Computed values

C15 TaV$_{2}$, neutral Vac$_{V}$ center, simulation box of 24 atoms; WC; electronic DOS in a window of about ±0.4 eV centered on the Fermi energy: 1.185 states/eV per atom
2H-niobium(IV) selenide, neutral Se$_{i}$ center, simulation box of 24 atoms; GFN1-xTB (tight binding) (remark: doubtful: it relaxed to a cell whose proportions differ from the given one's by over 8%); electronic DOS in a window of about ±0.4 eV centered on the Fermi energy: 0.725 states/eV per atom
cubic Laves phase SrPd$_{2}$; r2SCAN+rVV10; electronic DOS in a window of about ±0.4 eV centered on the Fermi energy: 0.401 states/eV per atom
HfTi$_{2}$N$_{3}$ [I4/mmm], neutral V$_{Ti}$ center, simulation box of 30 atoms; DFT-LDA; electronic DOS in a window of about ±0.4 eV centered on the Fermi energy: 0.286 states/eV per atom